Simulation summary

r²SCAN predicts that BiMg2O2(AsO4) (space group Cmcm) has a rate of change of the band gap with pressure of 19.5 meV/GPa, a calculated derivative of the band gap with respect to ln V of -1.68 eV, a calculated direct-gap volume deformation potential aV of -1.68 eV and a modulus of hydrostatic compression of 86.5 GPa.

r²SCAN gives CuPd3F9 (space group Cc) a rate of change of the band gap with pressure of -23.5 meV/GPa, a calculated derivative of the band gap with respect to ln V of 0.67 eV, a calculated direct-gap volume deformation potential aV of 0.80 eV, a d(log moment)/d(log volume) of -0.26 and a modulus of hydrostatic compression of 28.6 GPa.